Computed values

At the LDA level, spinel Y2ZnSe4 shows a computed gap between the highest occupied and lowest unoccupied levels of 0.000 eV.
At the MACE-MPA-0 (machine-learned potential) level, a Sb substitutional on Te (Sb_Te) (next to 6 Ge) in Ge2 Sc2 Te5 (space group P-3m1, no. 164) (1 in 20) (remark: doubtful: it includes the strain energy of another functional's geometry) shows an energy of substitution of 0.60 eV.
According to PBE+D3(BJ), S2 Se2 Sn1 V1 (space group Pm, no. 6) has an average spacing between adjacent layers of 5.641 Å.
According to rVV10, Hf1 Pt2 S6 (space group P-31m, no. 162) has a directionally averaged hole effective mass (harmonic mean) of 0.703 m0.
Experiment gives MgTe (P63mc) a band gap of 3.49 eV (β, wurtzite, direct). At the HSE06@PBE level, wurtzite MgTe shows a computed widest band gap in the vicinity of the Fermi level of 3.333 eV and a computed gap between the highest occupied and lowest unoccupied levels of 3.333 eV.
According to PBE, the (100) surface plane of Co8 Nb3 (space group C2/m, no. 12) (8.0 Å film) has a work function φ of 4.27 eV.
At the PBEsol level, Cd1 Th2 (space group I4/mcm, no. 140) shows an electronic density of states near the Fermi level (within about 0.4 eV) of 1.160 states/eV per atom.
At the HSE06 level, N1 P1 Y2 (space group P4/mmm, no. 123) shows a computed E_g of 0.00 eV.
According to LDA, the (11-20) surface plane of C1 N1 Ti2 (space group R-3m, no. 166) (4.5 Å film) (remark: doubtful: it includes the strain energy of another functional's geometry) has a surface energy of 3.98 J/m2.
At the MS2 level, a Se substitutional on As (Se_As) in As1 Ga2 In1 P2 (space group Imm2, no. 44) (1 in 5) shows a computed widest band gap in the vicinity of the Fermi level of 1.109 eV and a computed gap between the highest occupied and lowest unoccupied levels of 0.000 eV.
At the PET-MAD-S 1.6 (machine-learned potential) level, In1 N4 Sc1 Y2 (space group R3m, no. 160) shows an elastic stiffness constant C44 of 90.63 GPa.
According to r2SCAN, Mo1 Nb1 Si8 Ti2 (space group C222, no. 21) (remark: doubtful: it includes the strain energy of another functional's geometry) has an enthalpy of mixing ΔH_mix from the F222 end members TiMoSi4 and TiNbSi4 of 3.484 meV/atom.